First-principles data

r2SCAN gives Ca3Ag2Zn4 (#12) a C46 of 3.3 GPa.

r2SCAN gives Ni6Sb2P (#189) an imaginary part of the dielectric constant due to interband transitions at 0.5 eV of 54, an imaginary part of the dielectric constant due to interband transitions at 0.75 eV of 27, an imaginary part of the dielectric constant due to interband transitions at 1 eV of 32, an imaginary part of the dielectric constant due to interband transitions at 1.25 eV of 28, an imaginary part of the dielectric constant due to interband transitions at 1.5 eV of 29 and an imaginary part of the dielectric constant due to interband transitions at 2 eV of 22.

r2SCAN predicts that MoCoB3 (Cmcm) has a C11 of 527 GPa, a C12 of 204 GPa, a C13 of 192 GPa, a C22 of 619 GPa, a C23 of 181 GPa and a C33 of 592 GPa.

r2SCAN predicts that Pd2ZrTe4 (#63) has a theoretical electronic band gap of 0.00 eV.